Q: What does r2SCAN meta-GGA give for Mg3Hg2Be5F20 (I41/amd)?
A: The E_form is -3.2 eV atom⁻¹.

Q: What does r2SCAN meta-GGA give for Co18Au20Ge3 (P3)?
A: The volume is 15 Å^3/atom.

Task: estimate the r²SCAN+U+rVV10 result for Ca₂PbBiMn₅AlO₁₆ (Pm, no. 6) (remark: the magnetic order is undecided).
Answer: magnetic moment 0.6 μ_B/atom

Task: estimate the r2SCAN meta-GGA result for Zr3Ge2O10 (I41/a).
Answer: theoretical band gap 4.7 eV